{"formula": "NaCdPS4", "sg": "I-4", "xc": "MACE-MPA-0 (machine-learned potential)", "remark": "without LO-TO splitting", "highest optical phonon frequency at Γ [1/cm]": 490}
{"formula": "monoclinic Cd₂Rb₂SSe₂", "sg": "C2/m", "xc": "GGA-PBEsol", "remark": "without LO-TO splitting", "highest optical phonon frequency at Γ [1/cm]": 336}